Calculated properties

With hybrid DFT (HSE06), we obtain for Hg on Mg's site in MgO in Fm-3m (charge -1, spin 1/2, about Oh symmetry, nucleus: Mg with 6 O at 1.93 to 2.13 Å, 4.29 Å from the atom with the most spin, mean of 6 alike) (remark: the isotropic part lacks core polarization) a ²⁵Mg isotropic hyperfine coupling constant of -6.51 MHz and an anisotropic ²⁵Mg hyperfine coupling constant b (A∥ = a + 2b) of -0.33 MHz.